{"formula": "Ti substituted for Al at the (211) twin boundary of θ-phase CuAl2", "case": "Al-site substitution, d = 1.3 Å from the GB plane, GB area per solute 0.74 nm²", "xc": "DFT (r2SCAN)", "remark": "not checked against measurements", "ΔE_seg from a substitutional site in bulk CuAl2 (negative = attractive) [eV]": -0.16}